Sr₃Hf₂TiPt₆ in Cmmm
functional: DFT (r2SCAN)
theoretical density: 12.18 g/cm^3
avg. NN distance r_NN: 2.865 Å
unit-cell parameter a: 4.735 Å
length of lattice vector b: 14.20 Å
unit cell dimension c: 7.455 Å
average distance from Hf to its 8 nearest neighbors: 2.784 Å

ZrO in P-62m, on the lattice of TiO
functional: HSE03
calculated energy band gap: 0.00 eV

RhNi in P4/mmm
functional: HSE03
near-Fermi-level density of states (DOS, window half-width ≈ 0.2 eV): 0.805 states/eV per atom
mean Fermi velocity ⟨v_F⟩: 5.841 10⁵ m/s

AgCuCo₂O₄ in P6̄m2
functional: hybrid DFT (HSE06)
calculated energy band gap: 2.18 eV

KRbMg₃GeP₄ in P2, +2.4% uniaxial deformation along [001], cell otherwise fixed
functional: DFT (PBEsol)
strain energy: 1.432 meV/atom
uniaxial stress (+ tensile, − compressive): 0.752 GPa

2H-BaNiO3 in P63/mmc, -3% uniaxial strain along [0001]
functional: DFT (r2SCAN)
lowest ω_opt(Γ) (< 0 if imaginary): 60.88 cm⁻¹

Ru₅Ga in Cmmm
functional: hybrid DFT (HSE06)
calculated energy band gap: 0.00 eV

MgAg₂Zn in P4/mmm
functional: WC
near-Fermi-level density of states (DOS, window half-width ≈ 0.2 eV): 0.261 states/eV per atom